DFT results

compound	symmetry	case	theory	remark	Nb self-force constant along the softest principal axis [eV/Å²]	intermediate principal on-site spring constant k_mid of niobium [eV/Å²]	on-site force constant of Nb along the stiffest direction [eV/Å²]
ZnInGaO4 (indium gallium zinc oxide)	R3m	Nb dopant on an In site, ordered model, q = +2	GGA-PBEsol	its small supercell probably lowers the symmetry	14.5	24.9	24.9